Simulation summary

ScGaAl2N4 (No. 25) ((001) biaxial strain, ε∥ = +4.5%, ε⊥ = 0) was studied in LDA, where its computed band gap equals 2.55 eV.